| Crystal | Case | Method | Remark | ²⁷Al quadrupolar coupling constant [MHz] | Voronoi atomic spin population ρ [electrons] |
|---|---|---|---|---|---|
| AlN (aluminum nitride) | Li-C pair (LiAl–CN), charge 0, spin 1/2, about Cs symmetry, nucleus: Al with 3 N at 1.84 to 2.01 Å, 1 C at 1.90 Å and 2 Al at 2.53 Å, 1.9 Å from the atom with the most spin | PBEsol on HSE06 geometries | this charge is never the stable one | 17.1 | 0.006 |
| α-alumina | Tc atom occupying an Al lattice site (TcAl), charge +1, spin 3/2, about C3 symmetry, nucleus: Al with 6 O at 1.82 to 2.01 Å, 2.86 Å from the atom with the most spin, mean of 3 alike | PBEsol on HSE06 geometries | - | -2.48 | 0.005 |